With transition-state theory on optB88-vdW//r2SCAN+rVV10, we obtain for butylsilane adsorbed on clean (110) facet of W (1.13 nm² cell, gas at 10 Pa) (remark: not checked against measurements) a common logarithm of the fraction of sites occupied by the intact molecule at equilibrium at 250 °C, disregarding reactions of 0.0.

Calculations on an ordered monolayer of the alkene C8H8 (Si-H* + R-CH=CH2 → Si-CH2CH2R*, R = phenyl) on Si(111), with one H on each top Si atom (3.91 molecules per nm², 2 per cell) with optB88-vdW on rev-vdW-DF2 geometries (remark: not checked against measurements) yield a per-molecule reaction energy ΔE_r (from the uncoated surface and gaseous reactant, ΔE_r < 0 favorable) of -1.81 eV.

Calculations on the gas-phase ligand exchange Pt(acac)2 + SiH2Cl2 → Pt(acac)Cl + SiH2ClOC(CH3)(CHC(CH3)(O)) (acac: acetylacetonate) with ωB97X-D3(BJ) yield a S(products) − S(reactants) at 298 K and 1 bar of 64.0 J/(mol K) and a ZPE contribution to the enthalpy of reaction of -5.8 kJ/mol.

With r2SCAN with half a core hole, we obtain for an O atom (neighbours In at 2.14 Å (which has 5 O), In at 2.19 Å (6 O), In at 2.23 Å (6 O), In at 2.26 Å (6 O); 2.36 Å from the defect) at an O vacancy (charge +2; the missing O was bonded to 2 In and 1 Ga; nearest metals In at 2.1 Å, Ga at 2.5 Å, In at 2.6 Å, In at 3.2 Å and In at 3.3 Å) in amorphous In-Ga oxide (In:Ga = 1:1) (remark: such values missed their lab check; a learned potential made the glass; includes a lasting rearrangement of the glass) an O K-edge onset energy relative to that of the same atom in the defect-free cell of 0.06 eV and an O K-edge NEXAFS centroid shift referenced to the same atom without the defect of -0.18 eV.

With ωB97M-V//ωB97X-D3(BJ), we obtain for the gas-phase dissociation Li(O2CH)⁺ (rearranged) → Li + O2CH⁺ (rearranged) (remark: not checked against measurements) a reaction energy for dissociation at 0 K of 3.53 eV.

Calculations on an intermediate in the gas-phase addition of BH₃ to RuOF₄ to form RuH(BH₂O)F₄ (singlet, with both the old and the new bonds) with PBE0-D3(BJ)//ωB97X-D3(BJ) (remark: not checked against measurements; spin-contaminated) yield a H − H(separated reactants) at 298 K of -48.9 kJ/mol.

Calculations on one N2 molecule in Si₂₇C₁₈O₄₅H₅₄ supercell representing low-k OSG (SiCOH) with 2 terminal methyls per 3 Si (at one cell's bottleneck, centred 1.9 Å from the nearest atom of the undisturbed glass, closest contact N to H 2.29 Å, at the transition state) with r2SCAN+rVV10 (remark: the glass is a bond-switching model) yield a molecular Bader charge of -0.03 e, a molecular bond length d of 1.112 Å, a maximum atomic displacement of the glass of 0.62 Å and an E_strain (glass) of 0.36 eV.

With PBE0-D4//rev-vdW-DF2, we obtain for gaseous AlC2H8N in the saturated vapor over solid Al3(NMe2)3H6 (molecular crystal, space group P21/c, 4 formula units per primitive cell) (remark: the same calculation in rev-vdW-DF2 missed its lab check on differences between like compounds; melting and decomposition are ignored; this method overstates metal-organics' vapor pressures, on average over tenfold) a molar fraction at a saturation vapour pressure of 1 Torr of 8.6e-10.